Simulation summary

- Ta$_{4}$Mo$_{2}$RuCo [R-3m]: PBE total magnetic moment per atom 0.14 μ_B/atom
- Li$_{2}$CoCl$_{4}$ [Cmmm]: r2SCAN lowest optical phonon frequency at Γ (imaginary shown as negative) -299.1 1/cm
- CuAu-ordered InGaSb$_{2}$, (001) in-plane biaxial strain of -1%: PBEsol unit cell dimension a 4.418 angstrom, unit-cell edge length c 6.398 angstrom, mass per unit volume 5.691 g/cm³, mean nearest-neighbour (NN) spacing 2.697 angstrom, shortest center-to-vertex distance in the Sb coordination polyhedron 2.665 angstrom, longest Sb–X distance (X = first-shell neighbor) 2.793 angstrom
- Ge [Ia-3]: r2SCAN near-Fermi-level density of states (DOS, window half-width ≈ 0.2 eV) 0.128 states/eV per atom, energy difference ΔE with respect to the P43212 phase -5.35 meV per atom
- MnFe$_{2}$ [P-3m1]: PET-OMat-S (machine-learned potential) G$_{H}$ 55.77 GPa, Hill Young's modulus E$_{H}$ 130.9 GPa, elastic tensor component C$_{11}$ 195.8 GPa, elastic tensor component C$_{12}$ 29.79 GPa, elastic tensor component C$_{13}$ -20.85 GPa, elastic tensor component C$_{33}$ 234.7 GPa
- GeSi5 [Pmma], -0.8% uniaxial strain along [010]: GFN1-xTB (tight binding) average electron effective mass 0.35 m_0
- KLiTe$_{2}$ [P6$_{3}$/mmc], pressurized to 6 GPa: PW91 lowest optical phonon frequency at Γ (imaginary shown as negative) -30.84 1/cm
- BaRbFe4As4 [Cmmm]: LDA total magnetic moment per atom 0.00 μ_B/atom